Crystal  Case  Method  Remark  H–C distance of the forming or breaking bond in the activated complex [Å]  Ru–O distance of the forming or breaking bond in the activated complex [Å]  O–H distance of the forming or breaking bond in the activated complex [Å]  Shortest of the 5 reacting Ru–C distances at the transition state [Å]  Transition-state Ru···C separation, maximum of 5 reacting pairs [Å]
model SiOCH: methylated a-SiO$_2$, 2.8 Si-CH$_3$ nm⁻², 1.4 OH nm⁻²  reaction O-H* + Ru(EtCp)2 → O-Ru(EtCp)* + EtCpH (Ru(EtCp)2 = bis(ethylcyclopentadienyl)ruthenium) at a full inhibitor layer of HCOOH (bound by HCOOH + OH* → CHO2* + H2O; 1.4 per nm²), less one molecule per cell,, in-plane cell area 1.45 nm²  r2SCAN+rVV10  one patch of a glass that a learned potential made; the slab may have a lower form  1.35  2.16  1.26  2.17  3.00